{"compound": "IrZr", "space_group": "Cmcm, orthorhombic", "method": "r2SCAN+SOC + Boltzmann transport", "remark": "the same calculation in r2SCAN missed its lab check", "electron-phonon resistivity at 673 K along [100] [μΩ-cm]": 19.7, "electrical resistivity due to phonon scattering at 673 K, current along b [μΩ-cm]": 131, "phonon-limited electrical resistivity along c at 673 K [μΩ-cm]": 43.2, "phonon-limited electrical resistivity at 673 K, averaged over directions [μΩ-cm]": 36.8}
{"compound": "rutile SnO₂", "system": "Fe atom occupying a Sn lattice site, charge -1, spin 5/2, about D2h symmetry, nucleus: Sn with 6 O at 2.04 to 2.09 Å, 3.16 Å from the atom with the most spin, mean of 2 alike", "method": "DD-PBE0 on HSE06 geometries", "remark": "the isotropic part lacks core polarization", "¹¹⁹Sn isotropic hyperfine parameter [MHz]": -11.2, "A_dip(¹¹⁹Sn) (A∥ = A_iso + 2A_dip) [MHz]": -1.02}
{"compound": "Cu at the Ru(0001)/TiN(111) coincidence interface with Ti-terminated TiN", "system": "solute replacing Ru, d = 1.2 Å from the interface plane, solute density 1/1.01 nm⁻², coincidence cell 16:13, twist 13.9°, ε(TiN) = 0.3%, 0.3%", "method": "r²SCAN", "remark": "not checked against measurements; an idealized interface, with no sites tried inside the TiN", "ΔE_seg (bulk Ru substitutional reference, negative = exothermic segregation) [eV]": -0.62}
{"compound": "Mo(110) (clean surface)", "system": "reaction [C5H4N]* + Ru(tmm)(CO)3 → [C5H4N]Ru(tmm)(CO)2* + CO (Ru(tmm)(CO)3 = tricarbonyl(trimethylenemethane)ruthenium) at a full inhibitor layer of pyridine (bound by pyridine → C5H4N* + ½ H2; 4.6 per nm²), surface cell area 1.54 nm²", "method": "rev-vdW-DF2//r2SCAN+rVV10", "remark": "not checked against measurements; from a constrained structure, not a true saddle", "ΔE_TS (vs. separated reactants) [eV]": 4.29, "activation barrier from the adsorbed state [eV]": 4.71}